Calculated properties

According to r²SCAN, the (001) surface of Al4SiC4 in Pnma has a specific surface energy of 1.95 J m⁻².
According to r²SCAN, the (112) surface of Ag2MgGeO4 in I-4 has a specific surface energy of 0.89 J m⁻².
At the r²SCAN+U level, the (01-15) surface of SrNi4O8 (strontium nickel oxide) in R-3m shows a specific surface energy of 0.87 J m⁻².
According to r²SCAN, the (110) surface of Ca-Ag-Al compound CaAg9Al2 in I41/amd has a specific surface energy of 0.91 J m⁻².
According to r²SCAN, the (111) surface of FeSi-type RuSi (remark: may be polar) has a specific surface energy of 2.47 J m⁻².
At the r²SCAN+rVV10 level, the (101) surface of Ga2SiSe in I-42d (remark: may be polar) shows a specific surface energy of 0.98 J m⁻².
According to r²SCAN, the (110) surface of CdAg2SiTeS3 in Cm has a specific surface energy of 0.38 J m⁻².
According to r²SCAN, the (0001) surface of Zr5Ga2C3 (zirconium gallium carbide) in R-3m has a specific surface energy of 2.00 J m⁻².